Compound; Space group; System; Functional; Result
cubic BAs; F-43m; C on B's site; DFT-HSE06; "dNN(C–As) at q = 0 2.05 Å; off-center distance of the C dopant, charge state 0 0.00 Å"
GaAs; -; carbon at an interstitial site; DFT-r2SCAN; "dNN(C–As) at q = +1 1.90 Å; dNN(C–As) at q = -1 1.88 Å"